First-principles data

Q: What does r2SCAN+U give for CaCu2MnO6 in C2/m, monoclinic?
A: The magnetic moment is 0.00 μB per atom.

Q: What does r2SCAN+rVV10 give for PaO2Cl in P63/mmc?
A: The magnetic moment is 0.00 μB per atom.

Task: estimate the r2SCANh result for Cs2NbOBr5 in I4mm, tetragonal.
Answer: magnetic moment 0.00 μB per atom

Q: What does r2SCAN+rVV10 give for KLuPo2 in P6_3/mmc, hexagonal?
A: The magnetic moment is 0.00 μB per atom.

Q: What does r2SCAN+U give for LiVO2 in P3m1, trigonal?
A: The magnetic moment is 0.00 μB per atom.

Q: What does DFT (r2SCAN) give for LiGaF4 in P3, trigonal?
A: The magnetic moment is 0.00 μB per atom.

Q: What does DFT (PBE) give for TmPtAl in Pnma, orthorhombic (remark: 4f moments left out)?
A: The magnetic moment is 0.00 μB per atom.

Q: What does DFT (r2SCAN) give for NaBaCu in P-3m1, trigonal?
A: The magnetic moment is 0.00 μB per atom.